Simulation summary

When Ta4B3P (space group R-3m) is calculated with PET-MAD-S 1.6 (machine-learned potential), the single-crystal elastic constant C44 is 174.2 GPa, the Poisson's ratio (Hill) is 0.231, the v_L (polycrystal) is 5.741 km/s, the polycrystalline shear wave velocity is 3.394 km/s and the θ_D^el is 474.8 K.